DFT results

Calculations on orthorhombic Ca₂CuAu [Cmmm] with DFT (PBEsol) yield a bulk modulus B of 49 GPa.

With HSE06 hybrid DFT, we obtain for cubic Sc₄Ge₃ [I4̄3d] a bulk modulus B of 88 GPa.

With MACE-MPA-0 (machine-learned potential), we obtain for orthorhombic InGaNSb [Pmn2₁] a bulk modulus B of 56 GPa.

With PET-OMat-S+D3(BJ) (machine-learned potential), we obtain for monoclinic In₄AsP₃S₈Se₈ [C2] a bulk modulus B of 22 GPa.

Calculations on rhombohedral MgCdSeTe [R3m] with r2SCAN meta-GGA yield a bulk modulus B of 44 GPa.

Calculations on SrCaSn6 [R-3m] with PET-MAD-S 1.6 (machine-learned potential) yield a bulk modulus B of 34 GPa.

Calculations on orthorhombic MnIr₅ [Cmmm] with SevenNet-l3i5 (machine-learned potential) yield a bulk modulus B of 296 GPa.

With MACE-MPA-0 (machine-learned potential), we obtain for orthorhombic Zr₆AlGaN₂ [Amm2] a bulk modulus B of 141 GPa.

Calculations on zinc-blende MnSe [F-43m] with SevenNet-l3i5 (machine-learned potential) yield a bulk modulus B of 56 GPa.

Calculations on hexagonal ZrPtZn [P6̄2m] with r2SCAN meta-GGA yield a bulk modulus B of 160 GPa.

Calculations on monoclinic Ca₂Zr₃O₈ [C2/m] with SevenNet-l3i5 (machine-learned potential) yield a bulk modulus B of 108 GPa.

With MACE-MPA-0 (machine-learned potential), we obtain for monoclinic CdTaNbO₆ [Cm] a bulk modulus B of 102 GPa.